Simulation summary

compound	space group	case	method	result
alpha-quartz SiO2	P3_221, #154	defect pair of a sulfur dopant on an oxygen site and a carbon dopant on a silicon site (S(O)–C(Si)), charge +1, C1 symmetry	r2SCAN	mean separation of the defect's carbon atom from 3 neighbouring oxygen atoms 1.284 Å; net integrated spin magnetization 1 Bohr magnetons
monoclinic HfO2	P2_1/c, #14	defect pair of a strontium dopant on a hafnium site and a carbon dopant on an oxygen site (Sr(Hf)–C(O)), charge +4, at a 3-fold site of O, C1 symmetry	PBEsol at r2SCAN's lattice	mean separation of the defect's carbon atom from 3 neighbouring oxygen atoms 1.291 Å
α-Al2O3	-	defect pair of a silicon dopant on an aluminum site and a carbon dopant on an aluminum site (Si(Al)–C(Al)), charge 0, C3 symmetry	r2SCAN	mean separation of the defect's carbon atom from 3 neighbouring oxygen atoms 1.505 Å; mean separation of the defect's silicon atom from 3 neighbouring oxygen atoms 1.758 Å; net integrated spin magnetization 0 Bohr magnetons